Simulation summary

Calculations on thermal ALD of rhodium films on Rh(111) from RhCl3, with Al(CH3)3 as the second reactant (doses: 10 Pa for 2 s then 100 Pa for 10 s, with 5 s purges) with a mean-field microkinetic model on RPBE//rev-vdW-DF2 (worse than guessing on published processes) (remark: this model missed its lab check; no growth of Rh, with solid C favoured; that may be false, as this functional puts deposition too far uphill) yield a net growth per cycle (GPC) of Rh at 300 °C of 0.00 atoms/nm² and a net growth per cycle (GPC) of Rh at 400 °C of 0.00 atoms/nm².